Ga3AlN4 (P3m1), (11-20) surface, 7.9 Å film; DFT (LDA); EA: 4.18 eV
Ni2CoSi6 (Immm, No. 71), (100) surface plane, slab thickness = 3.8 Å; vdW-DF-C09 (remark: doubtful: it includes the strain energy of another functional's geometry); surface energy γ: 1.85 J/m²
cobalt aluminide (R-3m, No. 166); rev-vdW-DF2; average DOS within approximately ±0.2 eV of the Fermi level: 0.909 states/eV per atom; average Fermi velocity: 3.499 10⁵ m/s; spin polarization near EF: -19.79 %; maximum atom-resolved spin moment: 0.589 Bohr magnetons
rutile vanadium dioxide (P4_2/mnm, No. 136), (100) surface plane, slab thickness = 4.5 Å; DFT-PBE; total magnetic moment per atom: 0.33 μ_B/atom
ScNbO4 (Pmn21), (100) surface, 6.8 Å film; DFT-PBEsol; ionization potential: 6.13 eV
NiDySb (F-43m, No. 216), point defect Hf_Dy, 25% Hf doping; DFT-PBEsol (remark: doubtful); average DOS within approximately ±0.4 eV of the Fermi level: 1.295 states/eV per atom
rock-salt lead(II) sulfide, point defect Cu_i^×, 32-atom host supercell; DFT-PBE; calculated width of the largest electronic gap close to EF: 0.321 eV; calculated energy gap between occupied and unoccupied states: 0.000 eV [observed: undoped PbS (cubic, Fm-3m): band gap = 0.41 eV (298 K)]
Ba2NbZrO6 (P4/mmm), Ag substituting for Ba, 1 in 8; DFT-PBE (remark: doubtful: it includes the strain energy of another functional's geometry); substitution energy E_sub: 4.71 eV
Nb3AsP2 (Imm2); DFT-PBE; average DOS within approximately ±0.4 eV of the Fermi level: 0.288 states/eV per atom
InKTe2 (I4/mcm, No. 140), point defect K_In^×, supercell size: 32 atoms, reference: pure elements; DFT-PBEsol (remark: doubtful); defect formation enthalpy ΔHf: 1.17 eV
CoLiF4 (P2_1/c, No. 14); DFT (r2SCAN) (remark: not the ground state); formation enthalpy: -2.52 eV per atom
Al4Ir2Ru2Mo (P3m1, No. 156), point defect V_Al^× (next to 1 Ir, 3 Mo and 6 Ru), supercell size: 36 atoms, reference: pure elements; DFT-PBEsol; defect formation enthalpy ΔHf: -0.47 eV
ZnBe3SSe3 (R3m, No. 160); r2SCAN+rVV10; cell volume per atom: 17.6 Å3/atom
PdCo (R-3m, No. 166), (11-20) surface plane, slab thickness = 4.0 Å; DFT (LDA); workfunction: 4.79 eV
CdRh2La2 (P4/mbm, No. 127); DFT-PBEsol; average DOS within approximately ±0.2 eV of the Fermi level: 0.720 states/eV per atom
V3W2NbC3 (R3, No. 146); DFT-PBEsol; formation enthalpy: -0.42 eV per atom